Relaxed structures from a DFT study of O on Sb's site at the Ga core of the 30° Shockley partial in GaSb (F-43m)

They can include metastable forms and reference structures, such as a clean host or a free molecule. Learned potentials proposed many of the starting structures, and made any amorphous part.

The defect in the dipole's cell (Ga288OSb287, charge +1), relaxed in r2SCAN:
576
Lattice="23.1983 -21.2788 1.0439 21.9976 21.2788 -0.9209 0 0 17.3492" pbc="T T T"
Sb 13.514 10.186 -0.387
Sb 18.611 6.638 -0.192
Ga 21.123 7.512 -0.152
Sb 28.614 10.14 -0.191
Sb 21.088 10.167 -0.168
Ga 23.593 11.047 -0.157
Ga 31.124 10.958 -0.23
Ga 16.039 11.063 -0.244
Sb 16.065 13.73 -0.215
Ga 26.092 14.586 -0.15
Sb 23.721 3.088 -0.073
Ga 18.675 3.984 -0.123
Ga 26.216 3.972 -0.099
Sb 26.218 6.623 -0.109
Ga 28.748 7.498 -0.128
Sb 23.593 13.702 -0.124
Ga 18.591 14.598 -0.14
Sb 26.122 17.24 -0.078
Sb 18.656 17.256 -0.055
Ga 21.179 18.154 -0.025
Sb 14.021 -0.489 0.15
Ga 16.463 0.447 0.058
Ga 23.839 0.434 0.055
Ga 14.04 -3.153 0.305
Ga 29.066 -3.093 0.26
Sb 31.69 -7.496 0.432
Sb 34.221 -3.86 0.431
Ga 11.612 -6.838 0.501
Ga 34.206 -6.551 0.535
Sb 11.63 -4.224 0.51
Sb 9.108 -7.661 0.688
Ga 6.612 -3.14 0.781
Ga 36.76 -3.005 0.925
Sb 6.652 -0.461 0.937
Ga 4.216 0.477 1.047
Sb 44.593 -0.458 1.18
Ga 42.117 0.446 1.242
Sb 4.568 3.119 1.3
Sb 36.916 -0.346 1.398
Ga 7.123 3.988 1.373
Sb 7.178 6.651 1.476
Ga 37.355 4.046 1.554
Sb 37.322 6.671 1.614
Ga 9.715 7.503 1.69
Sb 12.362 3.043 1.83
Sb 34.852 3.289 1.76
Ga 12.254 11.106 1.753
Ga 14.868 3.977 1.949
Sb 14.813 6.637 1.863
Sb 32.428 10.042 1.924
Sb 17.31 10.181 1.936
Sb 10.37 -0.681 2.007
Ga 29.953 3.978 2.012
Sb 22.386 6.623 2.023
Sb 30.085 6.62 2.049
Ga 17.332 7.52 1.959
Ga 24.889 7.501 2.017
Sb 24.844 10.154 2.007
Ga 27.339 11.036 1.966
Ga 19.827 11.055 1.995
Sb 19.839 13.713 2.031
Sb 27.335 13.685 1.997
Sb 32.522 -0.402 2.124
Sb 19.945 3.09 2.069
Sb 27.475 3.087 2.069
Ga 22.447 3.969 2.08
Ga 32.724 7.339 2.061
Ga 22.349 14.597 2.053
Sb 22.402 17.253 2.137
Ga 24.908 18.15 2.116
Sb 25.143 -0.451 2.213
Ga 20.098 0.44 2.242
Ga 27.638 0.438 2.17
Ga 22.767 -17.266 2.339
Sb 17.612 -0.454 2.288
Ga 12.738 0.435 2.261
Sb 20.264 -18.166 2.366
Sb 22.823 -14.61 2.421
Ga 25.338 -13.724 2.435
Ga 22.83 -6.64 2.438
Sb 22.773 -3.987 2.369
Ga 17.756 -3.107 2.394
Ga 25.278 -3.103 2.374
Ga 17.827 -13.706 2.492
Sb 17.841 -11.065 2.511
Sb 25.368 -11.065 2.467
Ga 20.345 -10.178 2.469
Ga 27.884 -10.182 2.517
Sb 20.325 -7.527 2.452
Sb 27.88 -7.52 2.49
Ga 15.32 -6.67 2.533
Sb 15.276 -4.016 2.482
Sb 30.357 -3.961 2.474
Ga 32.863 -3.028 2.53
Ga 30.394 -6.626 2.574
Ga 10.34 -3.271 2.616
Ga 34.785 0.786 2.641
Sb 32.94 -11.093 2.684
Ga 12.856 -10.211 2.659
Sb 12.841 -7.58 2.691
Sb 35.474 -7.49 2.738
Ga 7.832 -6.729 2.835
Sb 7.848 -4.085 2.892
Ga 38.002 -6.629 2.983
Ga 8.113 0.448 2.996
Sb 38.052 -3.959 3.071
Ga 40.609 -3.121 3.164
Sb 3.05 -0.461 3.22
Ga 0.577 0.455 3.282
Sb 40.878 -0.467 3.395
O 33.917 6.575 3.441
Ga 38.415 0.414 3.495
Sb 8.434 3.065 3.527
Sb 38.534 3.102 3.705
Ga 35.734 7.34 3.678
Ga 33.75 4.613 3.798
Ga 11 3.884 3.922
Sb 10.995 6.576 3.891
Sb 13.516 10.185 3.95
Ga 13.516 7.504 4.005
Ga 31.086 11.033 4.004
Sb 31.339 3.262 4.132
Sb 18.603 6.631 4.144
Ga 28.65 7.524 4.105
Sb 28.593 10.166 4.126
Ga 16.037 11.07 4.09
Sb 16.056 13.74 4.119
Sb 16.153 3.089 4.161
Ga 18.668 3.974 4.216
Ga 26.205 3.962 4.227
Sb 26.157 6.617 4.177
Ga 21.116 7.509 4.181
Sb 21.087 10.165 4.165
Ga 23.592 11.05 4.174
Sb 23.603 13.707 4.209
Ga 18.583 14.601 4.201
Ga 26.106 14.594 4.179
Ga 31.338 0.521 4.305
Sb 23.713 3.081 4.258
Sb 18.638 17.259 4.292
Sb 26.158 17.251 4.253
Ga 21.158 18.153 4.318
Sb 21.389 -0.463 4.395
Sb 28.859 -0.388 4.393
Ga 16.295 0.443 4.426
Ga 23.876 0.427 4.37
Sb 23.999 -18.161 4.501
Ga 26.521 -17.262 4.52
Ga 21.498 -3.121 4.526
Sb 13.794 -0.481 4.543
Ga 19.02 -17.271 4.55
Sb 19.066 -14.614 4.628
Sb 26.59 -14.605 4.608
Ga 21.573 -13.719 4.598
Sb 21.599 -11.062 4.631
Ga 24.11 -10.174 4.632
Sb 24.098 -7.515 4.615
Ga 19.045 -6.686 4.621
Ga 26.612 -6.628 4.643
Sb 19.004 -4.022 4.558
Sb 26.567 -3.966 4.565
Ga 14.012 -3.131 4.643
Ga 29.079 -3.05 4.606
Ga 29.116 -13.724 4.677
Sb 29.156 -11.058 4.699
Ga 16.535 -10.28 4.69
Sb 16.544 -7.604 4.684
Sb 14.015 -11.245 4.77
Ga 31.681 -10.173 4.824
Sb 31.697 -7.493 4.767
Ga 11.552 -6.659 4.845
Sb 34.243 -3.863 4.761
Ga 34.216 -6.554 4.868
Sb 11.526 -3.99 4.862
Sb 9.082 -7.596 4.982
Ga 6.671 -3.153 5.108
Ga 34.86 0.861 5.142
Ga 36.795 -3.023 5.239
Sb 6.919 -0.485 5.212
Ga 4.418 0.449 5.336
Sb 44.508 -0.458 5.549
Ga 42.03 0.45 5.624
Sb 4.596 3.108 5.626
Sb 37.123 -0.382 5.674
Ga 7.139 3.979 5.691
Sb 7.191 6.645 5.8
Ga 37.363 4.069 5.91
Sb 37.197 6.692 5.868
Sb 34.831 3.419 5.958
Ga 9.724 7.502 6.02
Ga 12.256 11.105 6.089
Sb 12.323 3.024 6.187
Sb 14.801 6.621 6.205
Sb 32.34 10.255 6.194
Ga 14.849 3.953 6.294
Ga 29.956 3.955 6.29
Sb 29.773 6.609 6.325
Ga 17.323 7.511 6.295
Ga 24.886 7.503 6.344
Sb 17.307 10.174 6.268
Sb 24.837 10.154 6.34
Ga 19.825 11.048 6.33
Ga 27.33 11.036 6.305
Sb 27.325 13.682 6.338
Sb 32.77 -0.316 6.412
Sb 19.949 3.09 6.403
Sb 27.462 3.086 6.4
Ga 22.45 3.969 6.416
Sb 22.384 6.623 6.354
Sb 19.844 13.707 6.362
Ga 22.354 14.595 6.384
Ga 24.918 18.156 6.439
Ga 20.124 0.439 6.536
Ga 27.574 0.434 6.548
Sb 22.411 17.252 6.462
Sb 17.645 -0.461 6.556
Sb 25.097 -0.458 6.574
Sb 20.244 -18.164 6.706
Ga 22.753 -17.264 6.679
Sb 22.766 -3.992 6.709
Ga 17.756 -3.115 6.715
Ga 25.269 -3.109 6.711
Ga 32.087 7.717 6.656
Sb 22.816 -14.608 6.757
Ga 17.74 -13.702 6.752
Ga 25.331 -13.714 6.774
Sb 17.832 -11.064 6.849
Sb 25.369 -11.055 6.804
Ga 20.34 -10.181 6.799
Sb 20.318 -7.53 6.793
Sb 27.893 -7.505 6.826
Ga 22.823 -6.646 6.775
Sb 15.277 -4.025 6.796
Sb 30.39 -3.929 6.805
Ga 32.905 -2.973 6.842
Ga 12.571 0.418 6.762
Ga 27.889 -10.17 6.855
Ga 15.32 -6.68 6.852
Ga 30.413 -6.604 6.905
Sb 32.944 -11.095 7.019
Ga 12.877 -10.247 6.95
Sb 12.84 -7.605 6.95
Sb 35.471 -7.491 7.078
Ga 10.309 -3.265 7.14
Ga 7.821 -6.739 7.175
Ga 37.998 -6.628 7.323
Sb 7.822 -4.098 7.264
Sb 38.039 -3.958 7.421
Ga 40.589 -3.111 7.513
Sb 3.106 -0.453 7.479
Ga 7.94 0.474 7.501
Ga 0.63 0.456 7.558
Sb 10.293 -0.673 7.752
Sb 40.76 -0.448 7.784
Ga 38.272 0.485 7.924
Sb 8.395 3.087 7.884
Sb 38.51 3.139 8.07
Ga 36.121 7.577 8.144
Sb 10.986 6.583 8.234
Ga 10.979 3.895 8.271
Ga 33.624 3.994 8.268
Ga 13.513 7.505 8.345
Sb 13.517 10.185 8.286
Sb 33.652 6.649 8.41
Ga 16.042 11.063 8.425
Ga 31.052 11.067 8.415
Sb 16.067 13.73 8.448
Sb 16.172 3.086 8.496
Sb 31.162 3.122 8.489
Ga 18.675 3.984 8.55
Sb 18.609 6.639 8.48
Sb 26.099 6.617 8.538
Ga 21.121 7.513 8.518
Ga 28.574 7.522 8.537
Sb 21.085 10.167 8.504
Sb 28.572 10.164 8.475
Ga 23.59 11.047 8.516
Sb 23.592 13.702 8.549
Ga 18.593 14.597 8.532
Ga 26.091 14.587 8.522
Ga 31.396 0.479 8.553
Sb 23.712 3.081 8.596
Ga 26.207 3.965 8.57
Sb 26.12 17.241 8.594
Sb 18.659 17.255 8.616
Ga 21.181 18.153 8.649
Sb 21.341 -0.452 8.745
Sb 28.906 -0.444 8.689
Ga 16.464 0.447 8.731
Ga 23.831 0.429 8.725
Sb 24.009 -18.161 8.826
Ga 26.531 -17.266 8.843
Sb 14.021 -0.488 8.821
Ga 19.012 -17.265 8.892
Sb 19.001 -14.609 8.922
Sb 26.596 -14.608 8.932
Ga 21.526 -13.726 8.911
Sb 24.091 -7.527 8.949
Sb 19.005 -3.99 8.898
Sb 26.554 -3.986 8.898
Ga 21.499 -3.104 8.865
Ga 29.065 -3.095 8.936
Ga 29.124 -13.735 9.006
Sb 21.588 -11.07 8.963
Sb 29.156 -11.066 9.033
Ga 16.594 -10.183 9.034
Ga 24.1 -10.184 8.967
Sb 16.566 -7.534 9.027
Ga 19.062 -6.644 8.962
Ga 26.604 -6.644 8.977
Ga 14.041 -3.152 8.975
Sb 14.094 -11.062 9.137
Sb 31.692 -7.496 9.104
Sb 34.23 -3.865 9.1
Ga 31.68 -10.177 9.158
Ga 11.616 -6.84 9.172
Ga 34.209 -6.555 9.205
Sb 11.632 -4.225 9.179
Sb 9.081 -7.582 9.327
Ga 6.61 -3.14 9.452
Ga 36.777 -3.036 9.598
Sb 6.652 -0.461 9.61
Ga 4.215 0.475 9.721
Sb 44.593 -0.458 9.85
Ga 42.117 0.448 9.907
Sb 4.567 3.118 9.973
Ga 7.123 3.985 10.047
Sb 36.941 -0.393 10.068
Sb 7.176 6.648 10.15
Ga 37.318 4.053 10.274
Sb 37.351 6.689 10.297
Ga 9.714 7.501 10.364
Ga 12.254 11.101 10.426
Sb 12.363 3.043 10.505
Sb 34.837 3.203 10.46
Sb 14.818 6.638 10.54
Sb 32.343 10.215 10.54
Ga 14.87 3.977 10.624
Ga 17.339 7.522 10.637
Ga 32.331 7.586 10.563
Sb 17.312 10.183 10.611
Sb 10.371 -0.683 10.678
Sb 19.946 3.092 10.742
Sb 27.457 3.084 10.746
Ga 29.937 3.975 10.691
Sb 22.369 6.623 10.704
Sb 29.873 6.632 10.658
Ga 24.864 7.508 10.714
Sb 24.836 10.158 10.686
Ga 27.329 11.045 10.659
Ga 19.83 11.053 10.673
Sb 19.842 13.712 10.707
Sb 27.329 13.692 10.675
Ga 22.353 14.594 10.731
Sb 32.514 -0.44 10.797
Ga 27.619 0.43 10.844
Ga 22.449 3.969 10.755
Sb 22.403 17.251 10.813
Ga 24.911 18.148 10.794
Sb 25.129 -0.456 10.885
Ga 12.739 0.434 10.935
Ga 20.099 0.443 10.916
Sb 20.26 -18.164 11.033
Ga 22.763 -17.265 11.007
Sb 22.77 -3.988 11.042
Ga 25.273 -3.108 11.047
Sb 17.612 -0.449 10.961
Sb 22.803 -14.61 11.07
Ga 17.844 -13.709 11.145
Ga 25.323 -13.728 11.096
Sb 25.361 -11.069 11.138
Ga 20.35 -10.176 11.139
Sb 20.329 -7.524 11.125
Ga 22.831 -6.642 11.11
Sb 30.35 -3.98 11.148
Ga 17.758 -3.102 11.067
Sb 17.852 -11.061 11.187
Ga 27.878 -10.189 11.188
Sb 27.873 -7.529 11.163
Ga 15.319 -6.659 11.209
Ga 30.389 -6.641 11.246
Sb 15.276 -4.007 11.155
Ga 32.86 -3.058 11.199
Ga 12.853 -10.213 11.344
Ga 10.343 -3.273 11.289
Ga 34.81 0.691 11.313
Sb 32.939 -11.096 11.357
Sb 12.839 -7.576 11.37
Sb 35.475 -7.496 11.41
Ga 7.824 -6.72 11.521
Sb 7.846 -4.078 11.568
Ga 38.009 -6.653 11.654
Sb 38.067 -3.993 11.739
Ga 8.112 0.44 11.673
Ga 40.616 -3.128 11.838
Sb 3.049 -0.462 11.894
Ga 0.575 0.455 11.955
Sb 40.894 -0.473 12.065
Ga 38.427 0.388 12.163
Sb 8.432 3.06 12.203
Sb 38.545 3.08 12.379
Ga 36.114 7.562 12.487
Ga 10.999 3.881 12.597
Ga 33.625 4.155 12.623
Sb 10.994 6.574 12.566
Sb 13.515 10.184 12.626
Sb 33.603 6.763 12.702
Ga 13.515 7.503 12.68
Ga 31.086 11.062 12.736
Sb 16.157 3.093 12.837
Sb 31.209 3.085 12.83
Sb 18.611 6.635 12.828
Ga 28.627 7.523 12.835
Sb 21.091 10.166 12.847
Sb 28.597 10.169 12.808
Ga 16.038 11.066 12.769
Sb 16.057 13.734 12.8
Sb 23.714 3.086 12.936
Ga 18.672 3.978 12.893
Ga 26.203 3.967 12.912
Sb 26.142 6.622 12.872
Ga 21.128 7.51 12.877
Ga 23.598 11.047 12.864
Sb 23.607 13.705 12.89
Ga 18.583 14.597 12.878
Ga 26.111 14.591 12.868
Sb 26.159 17.249 12.934
Ga 23.88 0.435 13.048
Ga 31.274 0.402 12.978
Sb 18.64 17.254 12.969
Ga 21.159 18.151 12.995
Sb 28.805 -0.458 13.065
Sb 21.395 -0.45 13.071
Ga 16.299 0.447 13.102
Sb 23.998 -18.16 13.17
Ga 19.026 -17.273 13.224
Ga 26.52 -17.264 13.192
Sb 19.021 -3.991 13.233
Sb 26.542 -3.997 13.239
Ga 21.512 -3.102 13.201
Sb 13.796 -0.476 13.218
Sb 19.087 -14.617 13.29
Sb 26.577 -14.606 13.275
Ga 21.584 -13.724 13.263
Ga 29.107 -13.727 13.348
Sb 21.597 -11.068 13.304
Ga 24.104 -10.184 13.305
Sb 24.087 -7.528 13.288
Ga 26.598 -6.652 13.317
Ga 19.08 -6.643 13.296
Ga 14.015 -3.125 13.319
Ga 29.048 -3.103 13.28
Sb 29.15 -11.062 13.372
Ga 16.611 -10.18 13.367
Sb 16.587 -7.532 13.361
Sb 31.694 -7.502 13.441
Sb 34.245 -3.879 13.437
Sb 14.125 -11.087 13.468
Ga 31.677 -10.179 13.497
Ga 11.552 -6.652 13.528
Ga 34.215 -6.565 13.54
Sb 11.528 -3.984 13.538
Sb 9.077 -7.575 13.674
Ga 6.677 -3.169 13.798
Ga 34.902 0.682 13.825
Ga 36.817 -3.086 13.911
Sb 6.92 -0.495 13.894
Ga 4.419 0.444 14.012
Sb 44.511 -0.459 14.225
Sb 37.187 -0.468 14.347
Ga 42.033 0.446 14.301
Sb 4.595 3.106 14.299
Ga 7.136 3.978 14.365
Sb 7.184 6.644 14.472
Ga 37.356 4.057 14.558
Sb 37.387 6.691 14.611
Sb 34.89 3.184 14.699
Ga 9.718 7.501 14.693
Ga 12.252 11.105 14.765
Sb 12.323 3.024 14.863
Sb 14.8 6.621 14.882
Ga 32.353 7.577 14.905
Sb 17.306 10.174 14.948
Sb 32.354 10.204 14.886
Ga 14.849 3.953 14.969
Ga 29.942 3.976 14.981
Sb 29.894 6.631 14.986
Ga 17.322 7.511 14.975
Sb 24.853 10.151 15.029
Ga 19.825 11.048 15.009
Ga 27.351 11.025 14.997
Sb 19.843 13.706 15.04
Sb 27.334 13.673 15.026
Sb 32.748 -0.378 15.075
Sb 19.955 3.096 15.081
Sb 27.46 3.085 15.083
Ga 22.456 3.973 15.097
Sb 22.412 6.626 15.052
Ga 24.927 7.5 15.065
Ga 22.354 14.595 15.063
Sb 22.411 17.252 15.139
Ga 24.918 18.155 15.118
Sb 17.649 -0.453 15.234
Ga 20.13 0.446 15.214
Ga 27.573 0.432 15.224
Sb 25.097 -0.458 15.251
Sb 20.255 -18.167 15.377
Ga 22.761 -17.265 15.352
Sb 22.815 -14.609 15.434
Ga 25.329 -13.718 15.449
Sb 22.768 -3.989 15.386
Ga 17.762 -3.105 15.392
Ga 25.269 -3.109 15.388
Ga 12.571 0.418 15.439
Ga 17.871 -13.702 15.474
Sb 17.859 -11.056 15.525
Sb 25.364 -11.061 15.48
Ga 20.355 -10.173 15.48
Ga 27.883 -10.179 15.53
Sb 20.329 -7.522 15.469
Sb 27.884 -7.517 15.501
Ga 15.326 -6.664 15.532
Ga 22.83 -6.642 15.452
Sb 15.281 -4.012 15.475
Sb 30.374 -3.957 15.479
Ga 32.888 -3.013 15.519
Ga 12.861 -10.226 15.639
Sb 12.846 -7.588 15.634
Ga 30.403 -6.623 15.58
Sb 32.94 -11.096 15.694
Sb 35.468 -7.492 15.756
Ga 10.309 -3.266 15.818
Ga 7.838 -6.769 15.893
Ga 37.997 -6.64 16.011
Sb 7.83 -4.119 15.958
Sb 38.039 -3.973 16.115
Ga 40.588 -3.118 16.19
Sb 3.105 -0.454 16.156
Ga 0.629 0.456 16.236
Ga 7.94 0.474 16.178
Sb 10.292 -0.674 16.428
Sb 40.769 -0.455 16.464
Ga 38.283 0.474 16.599
Sb 8.393 3.088 16.558
Sb 38.537 3.128 16.71
Ga 36.144 7.553 16.791
Ga 10.977 3.896 16.946
Ga 33.651 4 16.898
Sb 10.982 6.583 16.907
Sb 33.68 6.642 16.996
Ga 13.508 7.506 17.018
Ga 31.405 0.484 17.215
Sb 16.172 3.086 17.172
Sb 31.185 3.126 17.156
Sb 21.348 -0.448 17.423
Sb 28.915 -0.443 17.359
Sb 24.01 -18.161 17.503
Ga 26.532 -17.266 17.519
Ga 21.502 -3.1 17.541
Ga 19.035 -17.268 17.566
Sb 19.058 -14.613 17.649
Sb 26.595 -14.608 17.61
Ga 21.565 -13.724 17.616
Sb 21.596 -11.067 17.646
Ga 24.105 -10.181 17.647
Sb 24.094 -7.524 17.627
Ga 19.065 -6.642 17.635
Sb 19.008 -3.988 17.574
Sb 26.555 -3.985 17.574
Ga 29.123 -13.735 17.682
Sb 29.155 -11.066 17.709
Ga 16.593 -10.186 17.7
Sb 16.571 -7.535 17.7
Ga 26.606 -6.642 17.654
Sb 14.101 -11.076 17.805
Ga 31.679 -10.176 17.835
